Computed values

Formula  Space group  System  Functional  Remark  Magnetic moment [μB per atom]
CoRu  P4/mmm  (110) surface, 7.2 Å film  PBEsol  doubtful  0.22
CoPt  -  (11-20) film, about 8 Å thick ({110} on the underlying cubic axes), with Ir for the outermost Co  PBE  -  0.91